DFT results

r2SCAN run on hexagonal LaPt6Ga4 (P-6m2) finished: real part of the relative permittivity at 633 nm = -0.91, dielectric loss factor ε″ at 633 nm wavelength = 22
r2SCAN run on hexagonal ZrIr3 (P6_3/mmc) finished: real part of the relative permittivity at 633 nm = 9.0, dielectric loss factor ε″ at 633 nm wavelength = 27
r2SCAN+U run on NpAm2O6 (P-3m1) finished: real part of the relative permittivity at 633 nm = 3.0, dielectric loss factor ε″ at 633 nm wavelength = 1.5
r2SCAN+rVV10 run on tetragonal ZnAuTe2 (I-42d) finished: real part of the relative permittivity at 633 nm = 1.0, dielectric loss factor ε″ at 633 nm wavelength = 1.3
r2SCAN run on CaNi4Ga4 (P42/nmc) finished: real part of the relative permittivity at 633 nm = -4.7, dielectric loss factor ε″ at 633 nm wavelength = 14
r2SCAN run on orthorhombic MgPtGe (Pnma) finished: real part of the relative permittivity at 633 nm = -6.1, dielectric loss factor ε″ at 633 nm wavelength = 13
r2SCAN run on tetragonal BaAg6Sb2 (P4/mmm) finished: real part of the relative permittivity at 633 nm = -0.75, dielectric loss factor ε″ at 633 nm wavelength = 9.3
r2SCAN run on orthorhombic LaPtAu (Imm2) finished: real part of the relative permittivity at 633 nm = 4.3, dielectric loss factor ε″ at 633 nm wavelength = 12
r2SCAN run on cubic YMg2 (Fd-3m) finished: real part of the relative permittivity at 633 nm = -2.0, dielectric loss factor ε″ at 633 nm wavelength = 8.6
r2SCAN run on Ir6InB5 (C2/m) finished: real part of the relative permittivity at 633 nm = 5.8, dielectric loss factor ε″ at 633 nm wavelength = 21
r2SCAN run on orthorhombic ErRhGa (Pnma) finished: real part of the relative permittivity at 633 nm = -1.7, dielectric loss factor ε″ at 633 nm wavelength = 16
r2SCAN run on YRhAg2 (I4/mmm) finished: real part of the relative permittivity at 633 nm = 3.6, dielectric loss factor ε″ at 633 nm wavelength = 23
r2SCAN run on orthorhombic MgNi5B2 (Immm) finished: real part of the relative permittivity at 633 nm = -10, dielectric loss factor ε″ at 633 nm wavelength = 19
r2SCAN run on Y4MgPdZn2 (R-3m) finished: real part of the relative permittivity at 633 nm = 0.38, dielectric loss factor ε″ at 633 nm wavelength = 15
r2SCAN run on orthorhombic Ti3W2MoB4 (Amm2) finished: real part of the relative permittivity at 633 nm = 7.8, dielectric loss factor ε″ at 633 nm wavelength = 26
r2SCAN run on V5WSi2 (P-4m2) finished: real part of the relative permittivity at 633 nm = 5.1, dielectric loss factor ε″ at 633 nm wavelength = 30
r2SCAN run on rhombohedral VRh4Zn3 (R-3m) finished: real part of the relative permittivity at 633 nm = 5.8, dielectric loss factor ε″ at 633 nm wavelength = 46
r2SCAN run on orthorhombic Zr3InN (Pmmm) finished: real part of the relative permittivity at 633 nm = 2.4, dielectric loss factor ε″ at 633 nm wavelength = 21
r2SCAN run on tetragonal RhPdAl2 (P4/mmm) finished: real part of the relative permittivity at 633 nm = -2.7, dielectric loss factor ε″ at 633 nm wavelength = 6.9
r2SCAN run on Sr2Ag3Al5 (Ibam) finished: real part of the relative permittivity at 633 nm = -8.5, dielectric loss factor ε″ at 633 nm wavelength = 14
r2SCAN run on hexagonal Ta2V3Pt (P6_3/mmc) finished: real part of the relative permittivity at 633 nm = 2.0, dielectric loss factor ε″ at 633 nm wavelength = 30
r2SCAN run on trigonal CaAgAu2Ga2 (P-3m1) finished: real part of the relative permittivity at 633 nm = -7.7, dielectric loss factor ε″ at 633 nm wavelength = 15
r2SCAN run on orthorhombic Y2RhPdGa4 (Amm2) finished: real part of the relative permittivity at 633 nm = -2.5, dielectric loss factor ε″ at 633 nm wavelength = 17
r2SCAN run on rhombohedral La4N3S (R-3m) finished: real part of the relative permittivity at 633 nm = 4.9, dielectric loss factor ε″ at 633 nm wavelength = 0.30